Calculated properties

compound; space group; system; method; remark; result
a shorted capacitor of polar (Pca21) Hf0.5Zr0.5O2 (001) between Mo(110) electrodes; -; 8 cation planes thick, ordered alloy, bcc Mo strained to fit the film, abrupt single-domain model, polarization counted from cubic fluorite, with Zn in place of all the outermost cations and 1 O removed for each outermost cation at its top interface, polarized away from the top interface; RPBE on r2SCAN+rVV10 geometries; not checked against measurements; out-of-plane electric field in the film (negative if it opposes the polarization) -5.6 MV/cm
HF2⁻-mediated Si–N bond scission in the SiCN model cluster SiF3-N(CH3)2 in water; -; 3 further explicit waters, etchant at 1 mol/L, associative path; LC-ωPBE-D3(BJ)/SMD//B3LYP-D4; "this method missed its lab check; ωB97M-V's Si-N barriers are far below those from measured etch rates"; "Gibbs energy barrier at 25 °C (largest rise from the reactants or any minimum reached first) 63.5 kJ/mol; log10 of the Eyring rate per bond in s⁻¹ (25 °C, 1 mol/L of etchant) 1.7"
AlN(0001) with its top Al layer fully capped by OH and H2O in a 3:1 ratio; -; "Cl atom (no bond to the surface; accepting 3 H bonds from O) of reacted SiH2Cl2 (split into ClH2Si (on O) and Cl (with no bond to the surface)), coverage 1.00 per nm²"; PBEsol ΔSCF on r2SCAN+rVV10 geometries; "not checked against measurements; the slab has an unscreened polarization field; the surface is metastable, as it has a lower form; other products may be lower"; core-level Cl 2p3/2 binding-energy shift (relative to Cl bonded to Si in gaseous SiH2Cl2) -4.00 eV
the aqueous half-reaction [Cu(C5H7O2)2(H2O)2] + e⁻ ⇌ [Cu(C5H7O2)2]⁻ + 2 H2O; -; ligand, in any protonation state: acetylacetonate; ωB97M-V/C-PCM//B3LYP-D4 with no outer waters and a literature proton hydration energy; the same calculation in ωB97M-V/SMD missed its lab check; standard reduction potential vs SHE -0.46 V
6-atom Ti nanocluster on the CH3-capped Si(111) surface, one CH3 per top Si atom; -; lowest form found, unreacted with the surface; r2SCAN+rVV10; "this method missed its lab check; may include a change of the surface itself; includes a change of depth between the clusters; rests on an intact structure that is metastable against reacting with the surface"; energy to split into adsorbed clusters of 4 and 2 atoms 3.23 eV
the reaction Ir(acac)3* → Ir(acac)2* + acac* on Ir(111) precovered with 7.4 Si per nm²; -; 1.61 nm² cell, acac: acetylacetonate; harmonic transition-state theory on RPBE//rev-vdW-DF2; "DFT didn't follow the whole path; may be too fast, as any rise to the separated fragments isn't counted"; "log10 of the forward rate constant in s⁻¹ (200 °C) 0.6; log10 of the forward rate constant in s⁻¹ (300 °C) 2.9; log10 of the forward rate constant in s⁻¹ (400 °C) 4.6; log10 of the reaction probability per collision from the gas (300 °C) -16.8"
bare α-Al2O3(0001); -; one impact of a neutral 25 eV Ar atom, incident along the normal, on a line that passes 0.74 Å from O 0.1 Å below the top and 1.36 Å from Al at the top, slab at 0 K; r2SCAN molecular dynamics; "not checked against measurements; the total energy wasn't well conserved; one trajectory, not a mean"; "kinetic energy of the reflected Ar 2.77 eV; share of its energy that the reflected Ar keeps 11.1 %"
amorphous In-Ga-O with In:Ga = 2:1; -; "O atom (bonded to 2 In and 2 Ga; to 1 In and 2 Ga without the defect; 2.71 Å from the defect) at interstitial H (charge -1; as H on metal; nearest metals In at 1.8 Å, In at 1.8 Å, Ga at 3.0 Å, Ga at 3.1 Å and In at 3.3 Å)"; LAK on r2SCAN geometries; "such values missed their lab check; a learned potential made the glass; usually not the lowest form at this charge"; quadrupole coupling C_Q of ¹⁷O -4.56 MHz
bare (111)-oriented palladium surface; -; "B atom (in B2H5; bonded to 3 H and B, and to 2 Pd of the surface; one of 2 alike) of reacted B2H6 (split into B2H5 (on Pd) and H (on Pd)), coverage 0.95 per nm²"; RPBE ΔSCF on r2SCAN+rVV10 geometries; "its lab check passed, but had no case like this; other products may be lower"; core-level B 1s binding energy (from the Fermi level, calibrated to one measured line) 189.09 eV
C interstitial near the amorphous HfO2/amorphous In3GaZn2O8 interface; -; 0.9 Å into the amorphous In3GaZn2O8 from interface 2, bonded to 3 O at charge +4, bonded to 1 In + 2 O at charge +2; TASK; "one site in one model; includes a wider rearrangement of the stack; not converged with the cell's size; its depth differs with its charge; the same calculation in HSE06 missed its lab check"; effective correlation energy U (charge +3) -2.41 eV
α-cristobalite SiO2(101) slab with single (Q3) silanols at a coverage of 4.9 nm⁻²; -; "S atom (in C6H17HfN2S; bonded to H and Hf; accepting an H bond from O) of the adsorbed product of the step O-Hf(NEtMe)3* + H2S → O-Hf(NEtMe)2(SH)* + HNEtMe (earlier: Hf(NEtMe)4 binds at O-H and loses NEtMe as HNEtMe), coverage 0.61 per nm²"; HSE06 ΔSCF on r2SCAN+rVV10 geometries; "not checked against measurements; the product may have lower forms"; core-level S 2p3/2 binding-energy shift (relative to S bonded to 2 H in gaseous H2S) -2.66 eV
GaN(10-10), with one F on each top Ga and one H on each top N; -; "Cl atom (in Cl2MoO2; bonded to Mo; one of 2 alike) of reacted MoO2Cl2 (turned into Cl2FMoO2 (with F from the slab, on F and Ga)), coverage 1.01 per nm²"; PBEsol ΔSCF on r2SCAN+rVV10 geometries; "its lab check passed, but had no case like this; other products may be lower"; core-level Cl 2p3/2 binding energy (from the vacuum level of the adsorbate-free surface, calibrated to one measured line) 204.56 eV
SiH2Cl2* on Si-terminated tetragonal WSi2(112) precovered with 14.5 Si*/nm²; -; 1.24 nm² cell; rev-vdW-DF2; "the surface itself rearranges; the layer rearranges into a lower form than its reference; an adsorbed state may be short-lived; the search may have missed a lower arrangement of the layer"; "longest Cl-Si bond length within the adsorbate 2.06 Å; longest Si-H bond length within the adsorbate 1.49 Å"
a Ge vacancy near the interface of HfO2/SiO2 on Si0.75Ge0.25(001) strained to Si; -; 7.3 Å into the Si0.75Ge0.25 from interface 4, the lower (001) face of Si0.75Ge0.25 against SiO2, at a site bonded to 1 Ge + 3 Si; TASK; "one site in one model; the defect moves or rebonds away from this site; not converged with the cell's size; the same calculation in HSE06 missed its lab check"; effective correlation energy U (charge -1) 0.36 eV
joint attack of HF and H3O⁺ on SiF3-OTi(OH)3 (a cluster representing titanium silicate) that breaks the Si–O bond in water; -; 3 further explicit waters, etchant at 1 mol/L, its parts already together, associative path; r2SCAN-D4/SMD//B3LYP-D4; "this method missed its lab check; includes the metal's uptake of water; the metal may hold too few waters; forms with a further bridge, which can be much lower, were left out"; Gibbs energy of the product complex relative to the separated reactants (25 °C) -10.0 kJ/mol
amorphous In-Zn-O with In:Zn = 1:3; -; "O atom (bonded to 1 In and 3 Zn; 2.87 Å from the defect) at an O vacancy with one H 3.4 Å away (charge -1; as H on metal; the missing O was bonded to 3 In and 1 Zn; the metals nearest to the vacant site are In at 1.7 Å, Zn at 2.0 Å, Zn at 2.2 Å, Zn at 2.7 Å and Zn at 3.0 Å)"; DFT (r2SCAN); "such values missed their lab check; a learned potential made the glass; it may ionize in a larger cell; metals trap two of the electrons, and in HSE06 such forms are almost never as stable as charge +1"; "quadrupole coupling C_Q of ¹⁷O 0.81 MHz; field-gradient asymmetry η 0.52"
Ge(100)-(2×1), with one SH and one H on each dimer, and every SH on the same side of the row; -; band of the Mo-S stretch of S bonded to Ge and Mo (one mode per cell) at the reacting site after the step S-H* + MoO2Cl2 → S-MoO2Cl* + HCl, 1.3 nm² cell; r2SCAN+rVV10; "not checked against measurements; the product may have lower forms"; infrared intensity (per cell, field normal to the surface) 0.6 km/mol
amorphous In-Zn-O with In:Zn = 1:2; -; In atom (bonded to 5 O at 2.08 to 2.18 Å), defect-free, quenched sample 6; DFT (r2SCAN); "such values missed their lab check, which had only other elements; a learned potential made the glass"; "quadrupole coupling C_Q of ¹¹⁵In 154 MHz; field-gradient asymmetry η 0.85"
gaseous Cu(hfac)2⁻; -; singlet, anion of: bis(hexafluoroacetylacetonato)copper; ωB97X-D3(BJ); -; "Hirshfeld charge on the Cu atom 0.38 e; Hirshfeld charge on each hexafluoroacetylacetonato ligand -0.69 e"
Ag in place of one Si atom 2.3 Å below the Mo/Si-terminated tetragonal MoSi2(110) surface; -; -; BEEF-vdW on rescaled rev-vdW-DF2 geometries; "the same calculation in rev-vdW-DF2 missed its lab check on pure metals; reference state: run without spin, though it may be magnetic"; segregation energy (from the like site 4.5 Å deep, negative if this site is favored) 0.00 eV
a-In–Ga–Zn–O with cation ratio In:Ga:Zn = 1:1:4; -; "Ga atom (bonded to 4 O; 2.56 Å from the defect) at interstitial H (charge -1; as a hydroxyl; nearest metals Ga at 2.4 Å, Ga at 2.6 Å, Ga at 2.6 Å, Zn at 2.7 Å and Zn at 2.8 Å)"; DFT (r2SCAN); "such values missed their lab check; a learned potential made the glass; it may ionize in a larger cell; metals trap two of the electrons, and in HSE06 such forms are almost never as stable as charge +1; includes a lasting rearrangement of the glass"; "quadrupole coupling C_Q of ⁷¹Ga -10.5 MHz; field-gradient asymmetry η 0.50"
adlayer of atomic C on Al/Cu-terminated η2-CuAl(001) (axes b < c < a); -; 1.23 nm² cell; RPBE//rev-vdW-DF2; not checked against measurements; mean formation energy per adsorbate (0.8 per nm², against CH4(g) and H2(g)) 2.64 eV
amorphous Ga-Zn oxide (Ga:Zn = 1:1); -; "Zn atom (bonded to 4 O; 3.52 Å from the defect) at interstitial H (charge +1; as a hydroxyl; nearest metals Ga at 2.4 Å, Zn at 2.4 Å, Ga at 3.0 Å, Zn at 3.1 Å and Zn at 3.5 Å)"; DFT (r2SCAN); "such values missed their lab check; a learned potential made the glass"; "quadrupole coupling C_Q of ⁶⁷Zn -26.8 MHz; field-gradient asymmetry η 0.86"
ordered Hf0.5Zr0.5O2; Pc; substitutional aluminum on the hafnium site neighboring hydrogen at an interstitial site, polar orthorhombic phase, Hf and Zr in alternate (001) planes, charge -1, spin 1/2, about C1 symmetry, nucleus: Zr with 7 O at 2.04 to 2.31 Å, 3.55 Å from the atom with the most spin; r2SCAN on HSE06 geometries; "not checked against measurements; this charge is never the stable one"; quadrupole coupling eQVzz/h of ⁹¹Zr 21.0 MHz